Calculated properties

- clean a-Al2O3, top Al atom (originally bonded to 3 O) carrying 2 OCH3 (the surface has 2 H on its O atoms), 1.11 nm² cell: r²SCAN+rVV10 (remark: one patch of a glass that a learned potential made) Bader charge on Al 2.60 e, summed ligand Bader charge -1.74 e, outward relaxation of the Al atom -1.07 Å, shortest bond distance from the Al atom to the surface 1.82 Å, CN of Al to the surface (remaining bonds, excluding ligands) 4